First-principles data

[r2SCAN meta-GGA] cubic AgLa12Ni6 [Im-3, cubic]: electron population outside the atomic regions per formula unit = 0.48
[r2SCAN meta-GGA] orthorhombic AlBa6Cu2 [Immm, orthorhombic]: electron population outside the atomic regions per formula unit = 0.30